compound & case & method & remark & result \\
\hline
amorphous SiO2 with 4.1 OH per nm² & reaction O-H* + AlMe2(OiPr) → O-AlMe2* + iPrOH (AlMe2(OiPr) = isopropoxodimethylaluminium) at a full inhibitor layer of bis(dimethylamino)dimethylsilane (bound by SiMe2(NMe2)2 + H* → SiC4H12N* + C2H7N; 2.1 per nm²), 1.45 nm² cell, gas at 10 Pa & transition-state theory on r2SCAN+rVV10 & not checked against measurements; from a constrained structure, not a true saddle; one patch of a glass that a learned potential made; the slab has a lower form; the top may be a constrained point on the way into the layer; with estimated vibrations & log10 of the net rate per site in s⁻¹ at 150 °C, for this reaction in the absence of competing ones 3.9; log10 of the net rate per site in s⁻¹ at 250 °C, for this reaction in the absence of competing ones 2.8; log10 of the net rate per site in s⁻¹ at 350 °C, for this reaction in the absence of competing ones 1.8 \\
a-Si₃N₄ slab terminated by NH₂ (4.3 nm⁻²) and NH (4.3 nm⁻²) & reaction Ru(chd)(CO)3 → Ru(chd)(CO)2* + CO (Ru(chd)(CO)3 = tricarbonyl(1,3-cyclohexadiene)ruthenium), surface cell area 1.16 nm², p = 10 Pa & transition-state theory on ωB97M-V//r2SCAN+rVV10 & r2SCAN+rVV10 missed its lab check on sticking probabilities; its edge-sharing tetrahedra may be unusually reactive; one patch of a glass that a learned potential made; the slab has a lower form & log10 of the net rate per site in s⁻¹ at 150 °C, for this reaction in the absence of competing ones -10.5; log10 of the net rate per site in s⁻¹ at 250 °C, for this reaction in the absence of competing ones -8.6; log10 of the net rate per site in s⁻¹ at 350 °C, for this reaction in the absence of competing ones -7.3; log10 of the net rate per site in s⁻¹ at 450 °C, for this reaction in the absence of competing ones -6.4 \\